## dilithium peroxide (R3m)
r²SCAN results
electron mass (in the ab plane): 2.5 m_e
electron mass (along c): 0.39 m_e

## cerium iridium hydride CeIrH₃ (Cmcm)
r²SCAN results
mean interband ε2 from 800 to 2500 nm: 11